First-principles data

Within HSE, K3MoF6 (space group Fm-3m) is found to have a calculated electronic band gap of 3.48 eV. mercury(I) tellurite (Hg2TeO3) (space group #28) was studied in HSE, where its calculated electronic band gap equals 2.97 eV. CsBiCl6 (space group F-43m) was studied in HSEsol, where its calculated electronic band gap equals 1.87 eV. Zn2Ba3As4 (space group #12) was studied in GGA-PBE, where its calculated electronic band gap equals 0.00 eV.